Crystal, Symmetry, System, Functional, Remark, "E − E(P3m1 order, 22% unlike pairs) [meV atom⁻¹]"
Mo2STe3, P-3m1, P3m1 order with 14% unlike pairs, PBE0, doubtful: it includes the strain energy of another functional's geometry, 4.457